First-principles data

compound	symmetry	system	theory	result
Pd5HgAs	#123	-	optB88-vdW	D(E) averaged from about 0.4 eV below to about 0.4 eV above EF 0.434 states/eV per atom
PbS(0 1 0) surface	#11	4.0 Å thick film	SevenNet-0 (machine-learned potential)	surface energy σ 0.2 J m⁻²